Computed values

NiTiTeO₆ (space group P-31c) by r2SCAN+U => theoretical band gap 2.81 eV
chalcopyrite magnesium silicon diphosphide (space group I-42d) by HSE06 => theoretical band gap 1.96 eV [experiment: band gap 2.03 eV (chalcopyrite, 298 K, pseudodirect, E perpendicular to c, photoconductivity)]
lithium iron orthosilicate (Li₂FeSiO₄) (space group Pmn2₁) by HSE06 => theoretical band gap 3.69 eV
PdAu₃ (space group I4/mmm) by r2SCAN => theoretical band gap 0.00 eV